Si₀.₅Ge₀.₅(100): OH on each dimer Si, H on each dimer Ge, on alternate sides of the row, etch step (*GeH)(*Si)2Si(OH) + HCl(g) → (*Si)2SiCl(OH) + *GeH2 (HCl breaking the Si-Ge dimer bond), initial Si coordination: O at 1.66, Si at 2.35, Si at 2.37, Ge at 2.47 Å, lateral cell area 1.22 nm²
functional: r²SCAN+rVV10
remark: one random arrangement of the alloy
new Si–Cl bond length in the product: 2.08 Å
new Ge–H bond length in the product: 1.52 Å

β-Si₃N₄(0001) (NH₂: 6.0 nm⁻², NH: 6.0 nm⁻²), etch step (*N)2(*NH)Si(CH3) + HCl(g) → (*N)2(*NH)SiCl + CH4(g) (HCl replacing CH3), lateral cell size: 1.50 nm²
functional: r²SCAN+rVV10
new Si-Cl bond length in the product: 2.10 Å

Si(100)(2×1)-Cl, one Cl atop each dimer atom, etch step (*Ge)(*Si)(*SiCl)SiCl + Cl(g) → (*Ge)(*SiCl)SiCl2 + *Si• (Cl• breaking the Si-Si back bond; Ge in place of one of the site's Si neighbours), in-plane supercell area: 1.18 nm2
functional: r²SCAN+rVV10
new Si–Cl bond length in the product: 2.08 Å